Calculated properties

According to hybrid DFT (HSE06), intermetallic LaY₅Ni₄Au₄ (P1) has a calculated E_gap of 0.0 eV.
According to BEEF-vdW, cadmium(II) fluoride (CdF₂) (P4₂/mnm) has a calculated E_gap of 3.2 eV. Experimentally, CdF2 (cubic fluorite, Fm-3m) has a band gap of 8.0 eV.
According to DFT-PBEsol, the (100) face of lead cadmium sulfide Pb₅CdS₆ (C2/m) (film 10.1 angstroms in thickness) has a calculated E_gap of 0.8 eV.
At the DFT-PBEsol level, the (101) face of yttrium scandium arsenide YScAs (P4/nmm) (film 7.2 angstroms in thickness) shows a calculated E_gap of 0.0 eV.